Simulation summary

1. triclinic In$_4$Sn$_3$O$_{12}$ (P$\bar{1}$), $\mathrm{H_{i}}$: the study of a defect (r²SCAN, against HSE06's band edges) ΔE$_f$ of the defect at midgap under optimal growth conditions for its formation -0.60 eV